{"formula": "SrNi3Au2", "sg": "No. 191", "xc": "r²SCAN", "unscreened intraband plasma energy [eV]": 4.09, "minimum unscreened plasma energy over polarizations [eV]": 3.49, "lowest plasmon excitation energy [eV]": 9.89, "localized surface plasmon resonance quality factor −ε1/ε2 at 633 nm": 0.26, "solar absorptance at zero transmittance [%]": 41, "light transmittance τv of a 10 nm layer [%]": 27}
{"formula": "RbPuGeSe3", "sg": "No. 11", "xc": "r²SCAN+rVV10", "spontaneous magnetization [T]": 0.31}
{"formula": "YPt3B", "sg": "No. 99", "xc": "r²SCAN", "formation energy from the elements [eV atom⁻¹]": -1.01}
{"formula": "ordered LaPd2Sb0.5As1.5", "sg": "No. 115", "xc": "r²SCAN", "lanthanum 5d occupation number per atom": 2.1, "occupied La 5d band center relative to the Fermi level [eV]": -2.69, "lanthanum 4f occupation number per atom": 0.2, "occupied La 4f band center relative to the Fermi level [eV]": -1.93, "palladium 4d occupation number per atom": 9.2, "occupied Pd 4d band center relative to the Fermi level [eV]": -3.54}